First-principles data

When the gas-phase protolysis Ru(CH3)Cp(CO)2 + HCl → RuCpCl(CO)2 + CH4 is calculated with PW6B95-D3(BJ)//ωB97X-D3(BJ) (remark: the same calculation in ωB97M-V missed its lab check on transition metals' reaction enthalpies), the ΔHr(T = 298 K) is -104.6 kJ/mol. When the gas-phase reaction NiCp2 + H2 → NiCpH + CpH is calculated with ωB97M(2)//PBE0-D3(BJ) (remark: not checked against measurements), the 298 K reaction enthalpy is 189.1 kJ/mol. When the gas-phase reaction between MoO2I2 and H2 yielding the addition product MoH(O)(OH)I2 is calculated with PW6B95-D3(BJ)//ωB97X-D3(BJ) (remark: not checked against measurements), the ΔHr(T = 298 K) is 32.0 kJ/mol. When the gas-phase reaction AlH2(CH2CHCH2) → AlH2 + CH2CHCH2 is calculated with r2SCAN-D4//PBE0-D3(BJ) (remark: not checked against measurements), the ΔHr(T = 298 K) is 274.3 kJ/mol. When the gas-phase reaction Al(N(CH3)2)2Cl → Al(N(CH3)2)Cl + N(CH3)2 is calculated with r2SCAN-D4//PBE0-D3(BJ) (remark: not checked against measurements), the ΔHr(T = 298 K) is 347.3 kJ/mol. We ran r2SCAN-D4//PBE0-D3(BJ) on the gas-phase reaction NCCHO → NCCO + H (remark: not checked against measurements) and found that its ΔHr(T = 298 K) is 353.9 kJ/mol. We ran RPBE//PBE0-D3(BJ) on the gas-phase reaction CH2C(NH2)NH2 → CH2CNH2 + NH2 (remark: not checked against measurements) and found that its ΔHr(T = 298 K) is 379.9 kJ/mol. We ran PBE0-D3(BJ)//ωB97X-D3(BJ) on the HfCl3 + HCl abstraction channel of the gas-phase H + HfCl4 reaction (remark: the same calculation in ωB97M-V missed its lab check on transition metals' reaction enthalpies; strong spin-orbit coupling is left out) and found that its ΔHr(T = 298 K) is 71.6 kJ/mol.